Simulation summary

According to r2SCAN meta-GGA, Mg₄AgIn₅ (#123) has an avg. Bader charge (Mg) of 1.42 e, an avg. Bader charge (Ag) of -0.26 e and an avg. Bader charge (In) of -1.08 e.

According to r²SCAN+rVV10, LiAg₂AuBr₆ (#1) has an avg. Bader charge (Li) of 0.90 e, an avg. Bader charge (Ag) of 0.55 e, an avg. Bader charge (Au) of 0.54 e and an avg. Bader charge (Br) of -0.42 e.

At the r2SCAN meta-GGA level, Sc₆SiTe₃Se₂ (#12) shows an avg. Bader charge (Sc) of 1.56 e, an avg. Bader charge (Si) of -2.25 e, an avg. Bader charge (Te) of -1.35 e and an avg. Bader charge (Se) of -1.54 e.

At the r2SCAN meta-GGA level, ScZrMn₁₇ (#1) shows an avg. Bader charge (Sc) of 1.57 e, an avg. Bader charge (Zr) of 1.40 e and an avg. Bader charge (Mn) of -0.17 e.

At the r2SCAN meta-GGA level, CaBO₂(OH) (#14) shows an avg. Bader charge (Ca) of 1.64 e, an avg. Bader charge (H) of 0.63 e, an avg. Bader charge (B) of 2.41 e and an avg. Bader charge (O) of -1.56 e.

According to r2SCAN meta-GGA, BaAu₄Sn (#63) has an avg. Bader charge (Ba) of 1.45 e, an avg. Bader charge (Au) of -0.57 e and an avg. Bader charge (Sn) of 0.84 e.

According to r²SCAN+rVV10, SnSb₄Te₇ (#11) has an avg. Bader charge (Sn) of 0.66 e, an avg. Bader charge (Sb) of 0.60 e and an avg. Bader charge (Te) of -0.44 e.

At the r²SCAN+rVV10 level, C₁₀H₁₄DyN₃O₁₀ (#2) shows an avg. Bader charge (N) of 0.13 e, an avg. Bader charge (H) of 0.16 e, an avg. Bader charge (Dy) of 2.28 e, an avg. Bader charge (C) of 0.34 e and an avg. Bader charge (O) of -0.83 e.

At the r2SCAN meta-GGA level, La8FeCo2 (C2/m) shows an avg. Bader charge (La) of 0.55 e, an avg. Bader charge (Fe) of -1.45 e and an avg. Bader charge (Co) of -1.46 e.

At the r2SCAN meta-GGA level, KVP2S7 (C2) shows an avg. Bader charge (K) of 0.89 e, an avg. Bader charge (V) of 1.55 e, an avg. Bader charge (P) of 1.60 e and an avg. Bader charge (S) of -0.80 e.

At the r²SCAN+U level, Na₃Y₂MoO₆ (#12) shows an avg. Bader charge (Na) of 0.87 e, an avg. Bader charge (Y) of 2.15 e, an avg. Bader charge (Mo) of 1.84 e and an avg. Bader charge (O) of -1.46 e.

At the r2SCAN meta-GGA level, V₄GaGeN₂ (#187) shows an avg. Bader charge (V) of 1.25 e, an avg. Bader charge (Ga) of -0.70 e, an avg. Bader charge (Ge) of -0.81 e and an avg. Bader charge (N) of -1.75 e.

According to r2SCAN meta-GGA, Sc₄Zr₉Zn₁₁ (#65) has an avg. Bader charge (Sc) of 1.27 e, an avg. Bader charge (Zr) of 0.93 e and an avg. Bader charge (Zn) of -1.22 e.

At the r2SCAN meta-GGA level, LaAm₅N₆ (#12) shows an avg. Bader charge (La) of 1.73 e, an avg. Bader charge (Am) of 1.65 e and an avg. Bader charge (N) of -1.66 e.

According to r2SCAN meta-GGA, V₄BC₂ (#63) has an avg. Bader charge (V) of 1.26 e, an avg. Bader charge (B) of -1.51 e and an avg. Bader charge (C) of -1.77 e.

According to r²SCAN+U, Ba₃AcMn₂O₈ (#38) has an avg. Bader charge (Ba) of 1.53 e, an avg. Bader charge (Mn) of 1.86 e, an avg. Bader charge (Ac) of 2.24 e and an avg. Bader charge (O) of -1.32 e.